First-principles data

PET-OMat-S (machine-learned potential) run on C2CrMo2N4Nb3 [Cm] finished: volume per atom = 11 A^3/atom
rev-vdW-DF2 run on HfIr2Zn [Fm-3m], Li(Zn) center, 1 in 8 (remark: doubtful: it includes the strain energy of another functional's geometry) finished: substitution energy = 0.1 eV
SOGGA run on B2Mo5P [I4/mcm], Ta(Mo) center (site 3 of 3), 5% Ta finished: density of states N(E) averaged over approximately EF ± 0.4 eV = 0.632 states/eV per atom
r²SCAN+D3(BJ)-ATM run on rhombohedral LaGaO3 [R-3c] finished: electron effective mass = 0.49 m_0
DFT-HSE06 run on N4SiSnZn2 [Pmn21] finished: calculated bandgap energy = 2.6 eV
DFT-r2SCAN run on Pt3Ti2Zn2 [R-3m], (10-11) facet, 11.2 Å film finished: avg. NN distance rNN = 2.502 Å, slab thickness d between the centres of the outermost atoms = 10.04 Å, shortest interatomic distance = 2.394 Å
DFT (LDA) run on AgGaHg2S2Se2 [Fmm2] (remark: doubtful: it includes the strain energy of another functional's geometry) finished: AgHg2GaSe4–AgHg2GaS4 mixing energy (I-42m endmembers as reference) = 5.241 meV per atom
DFT-HSE06 run on MoN3Y [P21/m], (110) facet, 8.9 Å film finished: valence band maximum below the vacuum level = 6.0 eV
DFT-r2SCAN run on Fr2Na3I5 [C2/m], (010) surface, 4.9 Å film finished: valence band maximum below the vacuum level = 5.5 eV
DFT-HSE06 run on perovskite GaO3Y [Pnma], (100) facet, 8.3 Å film finished: valence band maximum below the vacuum level = 7.1 eV
DFT-r2SCAN run on Hf3Rh2PdAl3 [P-62m], (10-10) surface, 6.2 Å film finished: γ_surf = 2.2 J m-2
DFT-HSE06 run on AsCa2MgP [Cmc21] finished: calculated bandgap energy = 2.1 eV